First-principles data

[DFT (PBEsol)] In₄CaBi₂ [C2/m]: d_avg (In site to first-shell neighbours) = 3.348 Å
[DFT (r2SCAN)] Ir4In3Pb3 [P2/m]: average volume per atom = 21 Å3/atom
[DFT (PBEsol)] Pd₈Zn₃ [C2/m]: density of states within about 0.4 eV of the Fermi energy = 0.784 states/eV per atom
[hybrid DFT (HSE06)] AsInS₂ [R3m]: theoretical min. direct gap = 1.566 eV
[PET-MAD-S 1.6+D3(BJ) (machine-learned potential)] Hg₂Zn₅S₇ [I4̄m2], (001) biaxial strain, ε = -1%: E_strain = 0.961 meV/atom, average in-plane stress (tensile positive) = -0.744 GPa
[DFT (PBEsol)] K2Na2PoS [P4/nmm] (remark: doubtful): hole eff. mass (directional harmonic avg.) = 0.554 m0
[DFT (r2SCAN)] TiV₂NiSi₂ [R3̄m], (0001) biaxial strain, ε = -1.5%: average volume per atom = 15 Å3/atom
[DFT (r2SCAN)] GaAl4N2P3 [R3m], -1.6% biaxial strain in the (10-10) plane: average volume per atom = 16 Å3/atom
[r2SCAN+D3(BJ)] A7 P [R-3m], +1% uniaxial strain along [1-100]: density of states within about 0.2 eV of the Fermi energy = 0.141 states/eV per atom, E_strain = 0.553 meV/atom, uniaxial tensile stress (negative in compression) = 1.287 GPa
[DFT-LDA] lead metaantimonate (PbSb₂O₆) [P3̄1m], +0.75% [11̄00] uniaxial strain: effective mass of electrons = 0.42 m0
[DFT (r2SCAN)] Pt₆Mn₅Cu [C2/m] (remark: not the ground state): theoretical band gap Eg = 0.0 eV
[hybrid DFT (HSE06)] Y2S3 [Fddd]: theoretical min. direct gap = 2.808 eV, median optical transition energy E_med = 6.841 eV [measured: Y2S3 (monoclinic, P21/m): band gap = 2.58 eV]
[MACE-MPA-0 (machine-learned potential)] Ti2Cr2N3 [I4/mmm], +2.25% shear strain between [110] and [001]: E_strain = 1.326 meV/atom, shearing stress (τ) = 1.946 GPa
[DFT (PBEsol)] strontium indate (SrIn₂O₄) [Ama2]: formation energy from the elements = -1.8 eV/atom
[MACE-MPA-0+D3(BJ) (machine-learned potential)] CsRbO₈BrCl [R3m]: B0 = 15 GPa
[DFT (r2SCAN)] La₃Ru₂Ge₃ [C2/m]: average volume per atom = 24 Å3/atom